Calculated properties

NbOsSn (space group F$\bar{4}$3m) by PBEsol, fully quasi-harmonic → mean linear thermal expansion coefficient at 300 K (full QHA, PBEsol) 7.2 ppm/K
tetragonal PtO by PBEsol, fully quasi-harmonic → mean linear thermal expansion coefficient at 300 K (full QHA, PBEsol) 5.3 ppm/K
SrB$_2$C$_6$ (space group P6/mmm) by PBEsol → mean linear thermal expansion coefficient at 300 K (full QHA, PBEsol) 4.3 ppm/K, PBEsol percentage of the other modes' thermal expansion cancelled at 300 K by phonons that stiffen on expansion 12 %, mean αK_T from 300 to 1000 K (PBEsol) 1.65 MPa/K
CaPd$_2$As$_2$ (space group I4/mmm) by PBEsol, fully quasi-harmonic → mean linear thermal expansion coefficient at 300 K (full QHA, PBEsol) 18.8 ppm/K
ordered Hf$_{0.4}$Zr$_{0.6}$Si (space group Cmcm) by PBEsol → mean linear thermal expansion coefficient at 300 K (full QHA, PBEsol) 7.6 ppm/K, PBEsol percentage of the other modes' thermal expansion cancelled at 300 K by phonons that stiffen on expansion 0.0 %
HfMoSb4 (space group Cm) by PBEsol, fully quasi-harmonic → mean linear thermal expansion coefficient at 300 K (full QHA, PBEsol) 9.2 ppm/K
Ca$_3$Mg (space group Pm$\bar{3}$m) by PBEsol, fully quasi-harmonic → mean linear thermal expansion coefficient at 300 K (full QHA, PBEsol) 25.6 ppm/K
BaSi (space group Cmcm) by PBEsol → mean linear thermal expansion coefficient at 300 K (full QHA, PBEsol) 13.8 ppm/K, PBEsol percentage of the other modes' thermal expansion cancelled at 300 K by phonons that stiffen on expansion 4 %
YHgTlPb (space group P4$_2$/mmc) by PBEsol → mean linear thermal expansion coefficient at 300 K (full QHA, PBEsol) 23.7 ppm/K, PBEsol percentage of the other modes' thermal expansion cancelled at 300 K by phonons that stiffen on expansion 0.0 %, mismatch of mean α$_L$(300 K) with 21 × 10⁻⁶ K⁻¹ (DFT-PBEsol) 0.7 ppm/K
Rh$_3$Pb$_7$ (space group Im$\bar{3}$m) by PBEsol → mean linear thermal expansion coefficient at 300 K (full QHA, PBEsol) 17.1 ppm/K, PBEsol percentage of the other modes' thermal expansion cancelled at 300 K by phonons that stiffen on expansion 0.0 %
BaHfN$_2$ (space group P4/nmm) by PBEsol → mean linear thermal expansion coefficient at 300 K (full QHA, PBEsol) 8.1 ppm/K, PBEsol percentage of the other modes' thermal expansion cancelled at 300 K by phonons that stiffen on expansion 0.0 %, magnitude of the PBEsol mean coefficient of linear thermal expansion α$_L$ at 300 K 7.7 ppm/K
BaOsPF (space group P4/nmm) by PBEsol, fully quasi-harmonic → mean linear thermal expansion coefficient at 300 K (full QHA, PBEsol) 10.2 ppm/K